Crystal, System, Method, Remark, Result
isolated neutral P–Os atom pair, "ΔE = E_pair − ΣE_atom, lowest electronic state identified", scalar-relativistic PBE0, not checked against measurements, interaction energy at a separation of 0.6 Å 877.5 eV; interaction energy at a separation of 0.7 Å 517.8 eV; interaction energy at a separation of 0.8 Å 316.5 eV
isolated neutral Cl–Ni atom pair, "ΔE = E_pair − ΣE_atom, lowest electronic state identified", scalar-relativistic LDA, not checked against measurements, interaction energy at a separation of 0.2 Å 9008.1 eV; interaction energy at a separation of 0.25 Å 5623.0 eV; interaction energy at a separation of 0.3 Å 3653.9 eV; interaction energy at a separation of 0.35 Å 2443.1 eV; interaction energy at a separation of 0.4 Å 1693.4 eV; interaction energy at a separation of 0.45 Å 1217.6 eV
isolated neutral Co–Mo atom pair, "ΔE = E_pair − ΣE_atom, lowest electronic state identified", scalar-relativistic ωB97M-V, not checked against measurements, interaction energy at a separation of 2 Å 0.112 eV
isolated neutral Br–Xe atom pair, "ΔE = E_pair − ΣE_atom, lowest electronic state identified", scalar-relativistic LDA, not checked against measurements, interaction energy at a separation of 1.3 Å 76.76 eV; interaction energy at a separation of 1.4 Å 53.01 eV; interaction energy at a separation of 1.5 Å 36.64 eV; interaction energy at a separation of 1.6 Å 25.44 eV; interaction energy at a separation of 1.8 Å 12.32 eV; interaction energy at a separation of 2 Å 5.632 eV
an isolated pair of neutral F and Zn atoms, "lowest electronic state found, relative to the separate atoms", scalar-relativistic MP2, not checked against measurements, interaction energy at a separation of 1 Å 35.00 eV; interaction energy at a separation of 1.1 Å 18.55 eV; interaction energy at a separation of 1.2 Å 8.754 eV; interaction energy at a separation of 1.3 Å 3.041 eV; interaction energy at a separation of 1.4 Å -0.209 eV; interaction energy at a separation of 1.5 Å -1.976 eV
isolated neutral Ga–Te atom pair, "ΔE = E_pair − ΣE_atom, lowest electronic state identified", scalar-relativistic PBE0, not checked against measurements, interaction energy at a separation of 1.4 Å 28.82 eV; interaction energy at a separation of 1.5 Å 18.05 eV; interaction energy at a separation of 1.6 Å 10.77 eV; interaction energy at a separation of 1.8 Å 2.491 eV; interaction energy at a separation of 2 Å -1.145 eV; interaction energy at a separation of 2.2 Å -2.518 eV
an isolated pair of neutral Si and Cd atoms, "lowest electronic state found, relative to the separate atoms", scalar-relativistic PBE0, not checked against measurements, interaction energy at a separation of 0.5 Å 1252.2 eV; interaction energy at a separation of 0.6 Å 722.2 eV; interaction energy at a separation of 0.7 Å 445.6 eV; interaction energy at a separation of 0.8 Å 280.9 eV; interaction energy at a separation of 0.9 Å 172.5 eV; interaction energy at a separation of 1 Å 107.3 eV
isolated neutral Ga–Y atom pair, "ΔE = E_pair − ΣE_atom, lowest electronic state identified", scalar-relativistic CCSD(T), not checked against measurements, interaction energy at a separation of 1.5 Å 18.79 eV; interaction energy at a separation of 1.6 Å 12.76 eV; interaction energy at a separation of 1.8 Å 5.843 eV; interaction energy at a separation of 2 Å 2.305 eV; interaction energy at a separation of 2.2 Å 0.548 eV
an isolated pair of neutral Kr and Os atoms, "lowest electronic state found, relative to the separate atoms", scalar-relativistic PBE0, "not checked against measurements; lacks spin-orbit coupling, which matters here", interaction energy at a separation of 1.1 Å 142.8 eV; interaction energy at a separation of 1.2 Å 91.56 eV; interaction energy at a separation of 1.3 Å 59.37 eV; interaction energy at a separation of 1.4 Å 38.82 eV; interaction energy at a separation of 1.5 Å 25.54 eV; interaction energy at a separation of 1.6 Å 16.93 eV
an isolated pair of neutral N and Hf atoms, "lowest electronic state found, relative to the separate atoms", scalar-relativistic MP2, "not checked against measurements; lacks spin-orbit coupling, which matters here", interaction energy at a separation of 1.5 Å -4.941 eV
an isolated pair of neutral Re and Bi atoms, "lowest electronic state found, relative to the separate atoms", scalar-relativistic Hartree-Fock, "not checked against measurements; lacks spin-orbit coupling, which matters here", interaction energy at a separation of 2 Å 7.148 eV; interaction energy at a separation of 2.2 Å 2.997 eV; interaction energy at a separation of 2.4 Å 1.204 eV
isolated neutral Cl–Br atom pair, "ΔE = E_pair − ΣE_atom, lowest electronic state identified", scalar-relativistic MP2, not checked against measurements, interaction energy at a separation of 0.4 Å 2167.8 eV; interaction energy at a separation of 0.45 Å 1601.7 eV; interaction energy at a separation of 0.5 Å 1173.3 eV; interaction energy at a separation of 0.6 Å 651.0 eV; interaction energy at a separation of 0.7 Å 395.2 eV; interaction energy at a separation of 0.8 Å 256.1 eV